DFT results

formula, space group, case, experiment, functional, remark, E_form [eV per atom]
WSiC2, P-4m2, -, -, r2SCAN, -, 0.2
moissanite-6H (silicon carbide), -, initial symmetry P63mc, "formation enthalpy -65.2 kJ/mol (6H, 298 K)", PBE+D3(BJ), doubtful: it includes the strain energy of another functional's geometry, -0.4
rhombohedral PdNiSi4, "R-3m, No. 166", -, -, PBEsol, -, -0.3
HfMo3N4, P-6m2, -, -, LDA, -, -0.9
cubic MgAgBi, "F-43m, No. 216", -, -, r2SCAN, -, -0.1
zinc blende cadmium selenide, "F-43m, No. 216", -, CdSe (P63mc): formation enthalpy -136.1 kJ/mol (298 K), PBEsol, -, -0.6
tetragonal IrCu2, "I4/mmm, No. 139", -, -, PW91, doubtful: it includes the strain energy of another functional's geometry, 0.1
tetragonal WMoSi4, "P4/mmm, No. 123", -, -, PBE, -, -0.4
tetragonal RbLiS, "P4/nmm, No. 129", -, -, PBEsol, -, -1.2
NaCl-type yttrium monoselenide, -, -, -, LDA, -, -1.9
rock salt zirconium nitride, -, -, formation enthalpy -87 kcal/mol (298 K), r2SCAN, -, -1.9
Ga2NP, P-4m2, -, -, PET-OMAD-S (machine-learned potential), -, -0.3
hexagonal nickel monoaluminide, "P-6m2, No. 187", -, NiAl (Pm-3m): formation enthalpy -118.5 kJ/mol (298 K), r2SCAN, -, -0.5
Al2NP, P-4m2, -, -, PBEsol, -, -0.8
rhombohedral ZrTaSi2, "R-3m, No. 166", -, -, PBEsol+SOC, doubtful: it includes the strain energy of another functional's geometry, -0.4
SrRh2, Fd-3m, -, -, PBE, -, -0.2
trigonal MoAlN2, "P3m1, No. 156", -, -, LDA, doubtful: it includes the strain energy of another functional's geometry, -0.9
MoSiC2, P-4m2, -, -, PBEsol, -, 0.4
tetragonal Hf2ZrTaN4, "I-4m2, No. 119", -, -, RPBE, -, -1.3
orthorhombic Co4HfZrSi4, "Cmmm, No. 65", -, -, PBEsol, -, -0.9
trigonal HgCdS2, "P3m1, No. 156", -, -, PET-MAD-S 1.6 (machine-learned potential), -, -0.5
tetragonal TaNi3, -, -, -, r2SCAN, -, -0.3
orthorhombic MoAg, "Pmma, No. 51", -, -, PW91, -, 0.5
tetragonal Sc2GaN3, "I4/mmm, No. 139", -, -, TPSS, doubtful: it includes the strain energy of another functional's geometry, -1.3
tetragonal TiVB2, "P4/mmm, No. 123", -, -, LDA, -, -0.4
trigonal InAl2P2As, "P3m1, No. 156", -, -, LDA, -, -0.4
cubic MoRu2Al, "Fm-3m, No. 225", -, -, PBEsol, -, -0.3
Heusler LiAg2Sn, -, -, -, PBEsol, -, -0.3
trigonal GaAlPSb, "P3m1, No. 156", -, -, PBEsol, -, -0.2
tetragonal NiCuAl2, "P4/mmm, No. 123", -, -, r2SCAN, -, -0.5
cubic TiNbMoAl, "F-43m, No. 216", -, -, r2SCAN, -, -0.3
trigonal BaMg2P2, "P-3m1, No. 164", -, -, SCAN, doubtful: it includes the strain energy of another functional's geometry, -1.1